Calculated properties

## orthorhombic GeNi₃Si₅ [Imm2]
r2SCAN results
formation enthalpy: -0.29 eV/atom

## B1 PY
r2SCAN+rVV10 results
formation enthalpy: -1.89 eV/atom
lab value: formation enthalpy -73.7 kcal/mol, or -1.6 eV/atom (NaCl type)

## tetragonal F₄LaTl [P4/mmm]
r2SCAN results
formation enthalpy: -3.59 eV/atom

## Zn3AsI3 [Cmc21]
r2SCAN results
formation enthalpy: -0.54 eV/atom